Relaxed structures from a DFT study of N on O's site near the interface of amorphous Al2O3 on amorphous In3GaZn2O8

They can include metastable forms and reference structures, such as a clean host or a free molecule. Learned potentials proposed many of the starting structures, and made any amorphous part.

A periodic cell (Al52Ga10In30NO157Zn20, charge +3, net moment 2 μB), relaxed in r2SCAN:
270
Lattice="11 0 0 0 11 0 0 0 26.1985" pbc="T T T"
O 0.296 10.07 0.231
In 8.263 3.383 0.342
O 7.519 9.392 0.291
In 2.556 3.816 0.545
Zn 6.777 0.152 0.692
Zn 3.496 0.427 0.708
O 5.577 7.116 0.664
O 9.149 5.111 0.926
Ga 5.759 5.225 1.061
In 10.993 6.05 1.079
In 3.482 7.43 1.077
In 9.391 9.083 1.062
O 5.965 3.153 1.208
O 1.312 7.707 1.201
O 3.869 5.221 1.41
Zn 10.996 2.633 1.588
O 3.227 9.755 1.669
O 3.24 2.165 1.843
O 9.156 2.238 1.868
Zn 1.322 9.664 1.938
O 0.895 4.293 2.229
O 5.868 0.133 2.393
O 9.646 7.356 2.403
O 0.834 0.916 2.503
Zn 8.501 5.611 2.667
O 8.918 10.362 2.712
O 6.581 5.681 2.789
In 5.245 2.121 2.864
O 3.809 7.331 3.15
Ga 10.384 0.208 3.416
Ga 2.322 1.628 3.386
Zn 4.088 5.324 3.399
In 4.271 9.571 3.45
Zn 8.759 2.699 3.672
O 0.276 9.507 3.69
In 7.252 10.666 4.019
O 3.708 0.613 4.117
O 7.022 1.877 4.145
O 9.398 4.526 4.076
Ga 10.117 7.966 4.079
O 4.728 3.699 4.237
O 6.08 8.971 4.153
In 0.608 4.565 4.292
In 6.577 6.995 4.537
Zn 2.387 7.271 4.516
O 9.959 1.408 4.706
O 1.753 2.729 4.734
O 2.584 5.371 4.8
O 0.43 6.907 4.845
O 8.558 7.845 5.044
O 3.074 8.969 5.172
Zn 1.253 9.716 5.409
In 6.264 3.097 5.663
O 6.995 5.122 5.702
Zn 3.7 0.551 6.108
In 3.24 3.965 6.124
O 7.641 10.576 6.107
In 8.974 4.726 6.218
O 5.221 6.965 6.164
O 0.04 4.41 6.346
Zn 1.083 1.901 6.364
O 4.53 2.292 6.527
O 10.507 9.812 6.469
O 1.861 0.094 6.592
In 9.203 0.892 6.587
O 8.117 2.826 6.732
Zn 0.221 6.272 6.8
In 4.224 8.491 6.998
In 8.814 8.624 7.079
Zn 5.963 5.648 7.345
O 1.845 8.284 7.294
O 9.376 6.529 7.44
O 4.563 10.466 7.48
O 2.106 3.008 7.66
O 10.893 1.298 7.806
N 1.49 7.242 7.895
O 4.319 4.712 7.973
Ga 0.551 10.444 8.005
In 6.523 10.806 8.108
O 7.086 8.692 8.254
O 8.383 0.671 8.523
In 4.004 2.607 8.657
O 5.977 1.804 8.821
In 7.806 2.837 8.922
O 6.94 4.922 8.883
O 10.029 9.413 8.991
In 0.437 3.035 9.12
O 3.995 8.168 9.079
O 9.568 3.979 9.178
Zn 8.739 5.755 9.185
O 1.602 10.036 9.497
Zn 2.36 7.413 9.805
In 3.796 10.168 9.8
O 3.261 1.184 9.988
In 4.984 5.201 10.044
O 5.941 10.357 10.216
In 9.306 0.15 10.306
In 6.83 8.404 10.337
O 1.902 3.751 10.388
Ga 10.335 8.225 10.404
O 8.72 7.229 10.465
O 10.772 1.565 10.566
Zn 1.432 0.568 10.692
O 4.701 3.271 10.674
O 0.702 7.062 10.712
Zn 5.936 1.588 10.875
O 7.935 1.771 10.906
O 3.331 6.233 11.029
O 6.109 6.565 11.121
Ga 3.083 2.735 11.561
O 9.898 9.596 11.644
In 1.498 5.287 11.878
O 3.644 9.487 11.911
In 9.219 2.823 12.114
Zn 8.074 6.307 12.146
O 2.122 1.301 12.327
In 4.53 7.473 12.265
O 10.792 4.069 12.407
O 6.294 8.707 12.516
O 7.926 4.489 12.568
O 5.219 1.283 12.653
Zn 5.395 10.402 12.769
O 2.927 4.04 12.856
O 10.044 1.304 13.361
Ga 9.928 8.981 13.382
O 8.67 7.59 13.488
Ga 0.877 1.413 13.64
In 2.441 9.413 13.626
O 0.612 8.34 13.754
O 0.956 5.646 14.034
O 3.463 7.519 13.969
Ga 5.866 2.063 14.168
O 5.677 3.901 14.238
Al 10.959 4.235 14.153
Al 7.505 4.216 14.272
O 7.714 2.385 14.351
Zn 3.838 4.484 14.383
In 7.109 8.521 14.557
O 6.242 10.418 14.627
O 1.31 10.897 14.557
O 0.892 2.87 14.743
O 9.355 9.906 14.875
O 9.414 4.499 14.982
Al 0.722 7.066 14.975
In 9.116 1.057 15.261
O 7.256 5.696 15.338
O 3.059 9.359 15.691
Al 3.639 7.623 15.842
O 5.214 1.573 15.879
O 4.027 5.758 15.895
O 10.174 7.225 15.864
O 5.604 7.673 15.906
Al 8.936 5.947 15.956
O 1.913 6.889 16.221
Al 6.066 0.043 16.251
O 2.968 3.517 16.274
Al 1.808 10.485 16.258
Al 5.748 5.838 16.379
Al 9.727 8.924 16.352
Al 1.195 2.632 16.518
O 8.039 8.439 16.623
O 10.353 2.043 16.713
Al 2.348 5.186 16.681
O 7.744 0.386 16.767
O 2.024 1.115 16.844
Al 4.502 2.855 16.929
O 0.265 9.685 16.922
O 0.595 4.313 17.036
O 5.701 4.161 17.203
Al 9.736 3.56 17.42
O 5.454 9.838 17.381
O 8.843 5.133 17.524
Al 6.494 8.266 17.479
O 7.995 2.856 17.824
O 3.841 7.737 17.853
O 6.576 6.398 17.955
Al 7.219 4.429 18.109
O 2.552 10.23 18.191
Al 7.849 1.199 18.335
Al 4.054 9.39 18.341
O 4.158 1.997 18.412
O 2.507 5.293 18.433
Al 2.493 1.107 18.672
Al 0.792 9.587 18.654
O 1.372 2.552 18.757
Al 2.676 6.953 18.926
Al 1.068 4.361 19.064
O 6.414 0.588 19.188
O 10.14 3.475 19.209
O 1.285 7.978 19.168
O 6.77 8.549 19.241
O 10.098 9.066 19.248
O 9.268 0.847 19.344
O 0.74 0.18 19.526
Al 10.828 1.822 19.499
O 10.993 5.726 19.493
Al 7.161 6.817 19.675
Al 4.999 1.536 19.927
O 7.441 4.726 19.867
Al 10.615 7.422 19.917
Al 9.374 5.03 19.98
O 8.868 6.802 20.036
O 4.477 9.363 20.143
Al 9.408 10.319 20.244
Al 6.323 9.992 20.293
O 3.29 0.873 20.375
O 3.388 6.78 20.527
O 1.828 4.273 20.849
O 5.815 2.845 20.919
O 5.884 6.404 20.863
O 7.912 10.188 21.086
O 0.386 1.872 21.241
Al 6.059 4.651 21.277
Al 4.766 7.769 21.278
Al 0.886 0.159 21.406
O 5.49 0.361 21.408
Al 3.726 10.484 21.472
Al 2.899 5.479 21.6
O 0.085 7.414 21.642
O 2.021 9.812 21.557
O 9.705 4.66 21.695
O 10.354 10.368 21.716
Al 1.36 3.05 22.021
O 6.098 8.773 21.991
Al 6.377 1.707 22.223
O 4.318 4.58 22.2
Al 1.652 8.12 22.38
Al 0.089 5.719 22.524
O 8.072 2.127 22.628
O 3.57 8.232 22.589
Al 7.52 9.495 22.654
O 7.101 4.763 22.805
O 1.857 6.274 22.773
Al 8.658 3.856 22.862
O 2.733 2.36 22.958
O 0.617 3.99 23.247
O 3.881 10.866 23.315
O 0.902 0.397 23.447
Al 10.426 9.978 23.415
Al 4.09 3.372 23.474
O 8.957 8.838 23.478
O 6.996 10.966 23.643
O 5.539 2.351 23.669
Al 2.545 0.836 23.86
O 0.707 8.783 23.876
O 10.061 5.875 23.972
Al 8.325 1.246 24.195
Al 6.516 5.671 24.232
O 4.984 6.4 24.162
Al 4.093 7.855 24.204
Al 5.324 10.738 24.328
Al 9.256 7.327 24.416
O 9.203 3.381 24.515
O 9.728 0.245 24.583
Al 10.908 3.964 24.824
O 7.553 7.018 24.836
O 5.327 9.045 24.846
O 3.975 3.387 25.26
Al 0.39 0.678 25.35
O 2.772 8.021 25.364
O 2.206 0.747 25.553
Al 5.635 2.597 25.584
O 6.53 4.498 25.573
Al 1.001 8.431 25.619
O 7.392 1.701 25.655
O 5.099 0.743 25.8
O 0.217 2.407 25.85
O 1.03 4.937 25.83
Al 6.515 8.123 25.797
O 10.238 7.736 25.852

A periodic cell (Al52Ga10In30NO157Zn20, charge +1), relaxed in r2SCAN:
270
Lattice="11 0 0 0 11 0 0 0 26.1985" pbc="T T T"
O 0.282 10.037 0.249
O 7.526 9.445 0.269
In 8.202 3.416 0.415
In 2.549 3.855 0.595
Zn 6.799 0.214 0.652
Zn 3.501 0.427 0.712
O 5.54 7.173 0.655
O 9.109 5.146 0.928
Ga 5.75 5.283 1.067
In 10.968 6.03 1.111
In 3.449 7.445 1.121
In 9.382 9.08 1.064
O 5.955 3.175 1.193
O 1.273 7.693 1.187
O 3.87 5.25 1.43
Zn 0.019 2.575 1.645
O 3.233 9.742 1.66
O 3.225 2.169 1.813
O 9.165 2.256 1.855
Zn 1.336 9.614 2.005
O 0.914 4.26 2.216
O 5.887 0.175 2.341
O 9.579 7.387 2.38
O 0.86 0.868 2.539
Zn 8.485 5.619 2.691
O 8.992 10.38 2.719
O 6.569 5.698 2.778
In 5.24 2.148 2.868
O 3.815 7.342 3.187
Ga 2.349 1.624 3.391
In 4.393 9.565 3.389
Ga 10.462 0.132 3.525
Zn 4.155 5.375 3.455
Zn 8.838 2.698 3.687
O 0.329 9.458 3.781
O 6.284 8.925 3.873
O 9.448 4.534 4.05
In 7.287 10.738 3.958
O 3.798 0.682 4.06
O 7.067 1.948 4.067
Ga 10.165 7.894 4.069
O 4.762 3.702 4.249
In 0.678 4.649 4.314
O 0.533 6.79 4.494
In 6.659 7.031 4.585
O 9.986 1.386 4.738
O 1.751 2.731 4.723
Zn 2.462 7.301 4.701
O 2.678 5.363 4.852
O 3.294 9.156 5.103
O 8.688 7.708 5.164
Zn 1.33 9.496 5.572
In 6.309 3.033 5.681
O 7 5.09 5.665
O 7.464 10.804 6.034
Zn 3.707 0.397 6.053
In 3.285 3.881 6.094
In 8.999 4.786 6.162
O 5.352 7.042 6.213
Zn 1.085 1.856 6.348
O 0.043 4.361 6.38
O 4.557 2.192 6.494
O 10.449 9.816 6.524
O 1.84 0.051 6.593
In 9.196 0.83 6.605
O 8.178 2.856 6.759
O 2.051 7.98 6.804
In 4.127 8.416 7.061
Zn 6.001 5.622 7.326
Zn 0.453 5.939 7.301
In 9.051 8.39 7.265
O 4.53 10.419 7.546
O 9.379 6.314 7.604
O 2.125 2.954 7.652
O 10.896 1.276 7.816
O 4.357 4.653 7.92
N 1.245 7.465 7.943
Ga 0.552 10.388 8.035
In 6.531 10.749 8.051
O 7.216 8.691 8.222
O 8.38 0.639 8.535
In 4.021 2.534 8.62
O 5.976 1.747 8.816
In 7.791 2.782 8.916
O 6.923 4.858 8.898
In 0.438 2.948 9.12
O 10.034 9.401 9.082
O 4.178 8.12 9.174
Zn 8.706 5.64 9.326
O 1.643 10.036 9.491
O 9.534 3.849 9.569
Zn 2.279 7.292 9.555
In 3.814 10.137 9.767
O 3.281 1.167 10.015
In 4.932 5.188 9.992
In 6.732 8.334 10.244
O 5.968 10.329 10.217
In 9.256 0.101 10.349
O 1.852 3.732 10.39
O 8.67 7.214 10.497
Ga 10.325 8.175 10.466
O 10.775 1.488 10.586
O 4.686 3.259 10.646
Zn 1.46 0.521 10.714
O 0.667 7.031 10.82
Zn 5.921 1.559 10.866
O 7.916 1.725 10.942
O 3.27 6.233 10.929
O 6.074 6.509 11.127
Ga 3.066 2.742 11.527
O 9.893 9.569 11.699
In 9.316 2.913 11.891
In 1.477 5.315 11.867
O 3.62 9.519 11.915
Zn 7.989 6.313 12.163
In 4.44 7.479 12.172
O 2.114 1.321 12.335
O 10.816 4.126 12.471
O 6.236 8.654 12.515
O 7.986 4.485 12.624
O 5.215 1.267 12.655
Zn 5.39 10.381 12.728
O 2.93 4.074 12.812
O 10.013 1.407 13.338
Ga 9.908 8.94 13.414
O 8.644 7.554 13.545
Ga 0.843 1.424 13.618
In 2.411 9.405 13.609
O 0.596 8.317 13.802
O 3.449 7.521 13.945
Ga 5.843 2.052 14.168
O 5.655 3.896 14.224
Al 10.963 4.224 14.214
O 0.998 5.61 14.16
Al 7.49 4.179 14.291
Zn 3.823 4.501 14.349
O 7.659 2.382 14.469
In 7.056 8.511 14.528
O 1.278 10.898 14.536
O 6.238 10.42 14.619
O 0.91 2.851 14.759
O 9.355 9.919 14.882
Al 0.719 7.06 15.031
O 9.448 4.457 15.137
In 9.12 1.072 15.232
O 7.251 5.662 15.363
O 3.051 9.37 15.679
Al 3.63 7.633 15.818
O 5.191 1.562 15.889
O 4.01 5.762 15.874
O 10.171 7.235 15.911
O 5.587 7.668 15.898
Al 8.913 5.976 15.995
Al 6.076 0.048 16.241
Al 1.794 10.495 16.228
O 2.965 3.521 16.281
O 1.923 6.928 16.272
Al 5.726 5.835 16.373
Al 9.707 8.943 16.36
Al 1.208 2.63 16.528
O 8.022 8.422 16.614
O 10.362 2.038 16.72
Al 2.341 5.195 16.664
O 7.753 0.379 16.762
O 2.039 1.111 16.837
Al 4.492 2.854 16.927
O 0.262 9.701 16.913
O 0.604 4.329 17.021
O 5.679 4.169 17.209
Al 9.73 3.6 17.323
O 5.452 9.844 17.37
Al 6.476 8.267 17.47
O 8.834 5.178 17.583
O 7.987 2.882 17.782
O 3.855 7.745 17.861
O 6.547 6.408 17.952
Al 7.201 4.442 18.106
O 2.556 10.241 18.201
Al 7.848 1.227 18.308
Al 4.054 9.4 18.335
O 4.158 2.014 18.422
O 2.507 5.301 18.425
Al 0.795 9.609 18.639
Al 2.499 1.117 18.667
O 1.381 2.567 18.729
Al 2.665 6.965 18.91
Al 1.048 4.378 19.03
O 10.15 3.499 19.138
O 6.412 0.62 19.167
O 1.279 8.001 19.156
O 6.755 8.563 19.234
O 10.088 9.091 19.222
O 9.259 0.875 19.326
O 10.99 5.763 19.441
O 0.731 0.202 19.505
Al 10.819 1.848 19.453
Al 7.143 6.829 19.671
Al 5.007 1.569 19.94
O 7.415 4.75 19.86
Al 9.367 5.049 19.892
Al 10.601 7.446 19.887
O 8.856 6.823 20.007
O 4.471 9.389 20.14
Al 9.4 10.345 20.221
Al 6.313 10.022 20.271
O 3.277 0.908 20.38
O 3.361 6.806 20.53
O 1.789 4.301 20.849
O 5.82 2.87 20.94
O 5.868 6.429 20.868
O 7.903 10.214 21.061
O 0.373 1.895 21.206
Al 6.064 4.673 21.291
Al 4.75 7.792 21.288
Al 0.878 0.185 21.386
O 5.494 0.398 21.386
O 2.014 9.833 21.537
Al 3.72 10.517 21.454
O 9.735 4.653 21.594
Al 2.866 5.504 21.6
O 0.066 7.451 21.613
O 10.344 10.391 21.693
Al 1.311 3.08 22.018
O 6.079 8.813 21.994
O 4.289 4.607 22.198
Al 6.415 1.727 22.256
Al 1.629 8.144 22.369
Al 0.023 5.746 22.477
O 8.089 2.261 22.641
O 3.54 8.243 22.596
Al 7.493 9.573 22.646
O 7.103 4.841 22.818
O 1.795 6.282 22.769
Al 8.729 4.047 22.92
O 2.686 2.403 22.976
O 0.535 3.995 23.259
O 3.88 10.906 23.279
O 0.891 0.417 23.409
Al 10.403 10.014 23.396
Al 4.062 3.404 23.477
O 8.922 8.899 23.47
O 6.976 0.074 23.585
O 5.516 2.398 23.667
Al 2.53 0.847 23.838
O 9.78 5.873 23.77
O 0.683 8.809 23.865
O 4.944 6.433 24.148
Al 8.423 1.439 24.21
Al 6.484 5.73 24.239
Al 4.071 7.896 24.219
Al 5.321 10.8 24.305
Al 9.184 7.365 24.382
O 9.736 0.289 24.578
O 9.236 3.324 24.56
O 7.496 7.088 24.846
O 5.309 9.104 24.834
Al 10.97 3.784 24.88
O 3.94 3.42 25.264
Al 0.41 0.604 25.378
O 2.748 8.025 25.374
O 2.22 0.633 25.521
O 7.385 1.755 25.641
Al 5.609 2.636 25.578
O 6.51 4.553 25.575
Al 0.974 8.42 25.615
O 5.088 0.786 25.781
O 0.97 4.91 25.821
O 10.219 7.706 25.798
Al 6.484 8.193 25.814
O 0.293 2.319 25.893

A periodic cell (Al52Ga10In30NO157Zn20, charge +3, net moment 2 μB), relaxed in r2SCAN:
270
Lattice="11 0 0 0 11 0 0 0 26.1985" pbc="T T T"
O 0.303 10.001 0.243
O 7.562 9.385 0.285
In 8.242 3.348 0.416
In 2.592 3.784 0.589
Zn 6.825 0.142 0.672
Zn 3.52 0.366 0.7
O 5.59 7.157 0.685
O 9.181 5.051 0.951
Ga 5.794 5.26 1.039
In 9.429 9.019 1.025
In 0.022 5.991 1.056
In 3.497 7.426 1.103
O 6.011 3.094 1.203
O 1.326 7.66 1.188
O 3.91 5.212 1.393
Zn 0.022 2.577 1.633
O 3.257 9.709 1.703
O 3.277 2.103 1.845
O 9.182 2.178 1.9
Zn 1.349 9.609 1.958
O 0.939 4.231 2.239
O 5.938 0.014 2.405
O 9.704 7.313 2.352
O 0.876 0.871 2.518
Zn 8.57 5.554 2.704
O 6.642 5.657 2.74
O 8.989 10.284 2.717
In 5.306 2.013 2.838
O 3.912 7.298 3.171
Ga 10.434 0.158 3.438
Ga 2.362 1.594 3.402
Zn 4.142 5.243 3.371
In 4.318 9.513 3.483
Zn 8.812 2.647 3.712
O 0.342 9.481 3.738
Ga 10.209 7.916 4.021
In 7.336 10.575 4.03
O 3.737 0.554 4.123
O 9.438 4.467 4.107
O 7.082 1.771 4.181
O 4.784 3.598 4.154
In 0.621 4.558 4.325
O 6.061 8.979 4.44
In 6.608 6.92 4.493
O 10.038 1.359 4.739
O 2.649 5.241 4.713
O 0.536 6.858 4.748
Zn 2.588 7.152 4.672
O 1.76 2.655 4.782
O 8.616 7.758 4.938
O 3.203 8.885 5.272
Zn 1.385 9.538 5.449
In 6.274 3.105 5.591
O 7.066 5.077 5.63
O 5.178 6.737 6.028
Zn 3.742 0.483 6.108
O 7.969 10.459 6.067
In 3.175 3.905 6.151
In 9.011 4.762 6.304
Zn 1.129 1.692 6.352
O 0.088 4.571 6.388
O 4.551 2.274 6.516
In 9.137 1.05 6.615
O 1.925 10.935 6.649
O 8.084 2.856 6.736
Zn 0.166 6.582 6.736
O 10.905 9.056 6.661
In 4.687 8.491 6.883
In 8.789 8.609 6.955
O 2.673 6.852 7.18
Zn 5.938 5.544 7.329
O 4.728 10.487 7.438
O 9.359 6.597 7.468
O 10.882 1.064 7.722
O 2.075 2.871 7.69
O 4.251 4.602 7.949
O 6.897 8.624 7.9
N 1.702 6.885 7.957
Ga 0.491 10.246 8.023
In 6.579 10.789 8.321
O 8.343 0.804 8.575
In 4.015 2.45 8.627
O 7.107 4.948 8.676
In 7.754 2.946 8.946
O 5.961 1.788 9.013
O 4.298 8.071 8.951
O 9.803 9.53 9.023
In 0.448 3.065 9.06
O 9.615 3.978 9.099
Zn 8.831 5.768 9.206
O 1.59 9.736 9.489
In 3.856 9.966 9.748
O 3.257 0.906 9.764
Zn 1.663 7.802 9.803
In 6.323 7.929 9.84
In 3.924 5.317 9.899
O 1.799 4.084 10.342
O 6.022 10.02 10.286
In 9.29 0.314 10.381
O 10.951 1.5 10.424
O 8.27 7.231 10.42
Ga 9.797 8.315 10.444
Zn 1.579 0.554 10.607
O 4.392 3.33 10.628
O 0.061 7.03 10.641
O 5.51 6.29 10.877
Zn 5.838 1.919 10.982
O 7.933 1.963 10.954
O 2.719 6.688 10.977
Ga 2.838 3.09 11.639
O 9.678 9.689 11.712
In 1.099 5.559 11.9
O 3.698 9.455 11.899
O 2.116 1.529 12.251
Zn 7.729 6.589 12.257
In 4.335 7.317 12.279
In 8.98 2.967 12.385
O 10.702 4.034 12.521
Zn 5.62 10.168 12.474
O 5.389 1.095 12.602
O 6.232 8.228 12.644
O 7.791 4.731 12.722
O 2.869 4.516 12.772
O 10.027 1.351 13.359
Ga 9.917 9.056 13.438
Ga 0.864 1.48 13.591
O 8.72 7.633 13.595
In 2.506 9.444 13.628
O 0.619 8.43 13.775
O 0.763 5.764 14.031
O 3.365 7.515 14.017
Ga 5.855 1.898 14.152
O 5.482 3.745 14.216
O 7.694 2.47 14.297
Al 7.19 4.256 14.293
Al 10.953 4.26 14.27
Zn 3.697 4.461 14.436
O 1.405 10.986 14.49
In 7.068 8.48 14.606
O 6.296 10.418 14.573
O 0.989 2.917 14.724
O 9.406 9.977 14.95
Al 0.694 7.16 15.024
In 9.14 1.089 15.282
O 9.529 4.434 15.308
O 7.217 5.655 15.414
O 3.077 9.39 15.7
O 5.239 1.528 15.887
O 4.011 5.779 15.923
O 10.164 7.276 15.944
Al 3.613 7.64 15.87
Al 8.921 5.987 16.03
O 5.582 7.676 15.955
Al 6.102 0 16.23
O 1.898 6.905 16.243
Al 1.832 10.532 16.223
O 3.012 3.538 16.256
Al 9.721 8.973 16.421
Al 1.245 2.648 16.524
Al 5.7 5.869 16.469
O 8.022 8.452 16.643
O 10.414 2.064 16.683
Al 2.357 5.211 16.72
O 7.761 0.408 16.752
O 2.09 1.142 16.823
Al 4.535 2.844 16.916
O 0.31 9.725 16.897
O 0.67 4.345 17.005
O 5.705 4.168 17.213
Al 9.763 3.651 17.257
O 5.472 9.842 17.389
Al 6.49 8.273 17.519
O 8.844 5.218 17.632
O 8.02 2.894 17.735
O 3.83 7.756 17.872
O 6.547 6.419 18
Al 7.229 4.438 18.123
O 2.581 10.268 18.199
Al 7.862 1.251 18.31
O 4.19 2.022 18.414
Al 4.064 9.41 18.352
O 2.535 5.307 18.463
Al 0.825 9.621 18.629
Al 2.533 1.132 18.667
O 1.41 2.573 18.722
Al 2.675 6.971 18.957
O 10.184 3.51 19.098
Al 1.071 4.376 19.059
O 6.438 0.63 19.169
O 1.3 8.022 19.175
O 10.095 9.093 19.172
O 9.281 0.883 19.307
O 6.778 8.564 19.266
Al 10.84 1.858 19.445
O 0.021 5.772 19.439
O 0.744 0.203 19.498
Al 7.17 6.829 19.71
Al 5.031 1.574 19.94
O 7.437 4.74 19.873
Al 9.394 5.05 19.876
Al 10.621 7.453 19.89
O 8.883 6.826 20.029
O 4.491 9.387 20.146
Al 9.425 10.348 20.201
Al 6.338 10.028 20.288
O 3.306 0.915 20.376
O 3.39 6.797 20.555
O 5.842 2.866 20.948
O 1.818 4.294 20.863
O 5.896 6.422 20.901
O 7.935 10.22 21.06
O 0.398 1.888 21.198
Al 6.095 4.662 21.306
Al 4.779 7.791 21.298
Al 0.901 0.176 21.374
O 5.519 0.395 21.388
O 2.049 9.835 21.543
Al 3.748 10.525 21.454
O 9.768 4.633 21.576
Al 2.901 5.488 21.626
O 0.098 7.442 21.614
O 10.376 10.366 21.674
Al 1.345 3.058 22.02
O 6.106 8.816 21.998
Al 6.449 1.718 22.25
O 4.322 4.591 22.229
Al 1.663 8.129 22.366
Al 0.055 5.721 22.463
O 8.124 2.234 22.637
O 3.57 8.223 22.606
Al 7.535 9.555 22.639
O 7.138 4.808 22.829
O 1.818 6.266 22.782
Al 8.773 4.022 22.914
O 2.718 2.377 22.981
O 0.558 3.965 23.256
O 3.914 10.886 23.287
O 0.909 0.406 23.413
Al 10.434 9.987 23.379
Al 4.099 3.365 23.486
O 8.957 8.865 23.459
O 7.018 0.045 23.592
O 5.554 2.355 23.681
Al 2.555 0.817 23.838
O 9.813 5.828 23.762
O 0.721 8.797 23.86
Al 8.442 1.389 24.199
Al 6.523 5.691 24.247
O 4.989 6.415 24.201
Al 4.109 7.878 24.219
Al 5.361 10.773 24.301
Al 9.221 7.327 24.357
O 9.759 0.245 24.575
O 9.259 3.29 24.565
O 5.349 9.079 24.837
Al 10.995 3.744 24.872
O 7.544 7.044 24.853
O 3.983 3.358 25.279
Al 0.427 0.576 25.359
O 2.79 8.02 25.375
O 2.24 0.603 25.525
Al 5.65 2.572 25.588
O 6.547 4.517 25.596
Al 1.018 8.391 25.596
O 7.422 1.693 25.652
O 5.128 0.728 25.809
O 1.029 4.845 25.816
O 10.273 7.651 25.775
Al 6.518 8.149 25.798
O 0.305 2.284 25.901
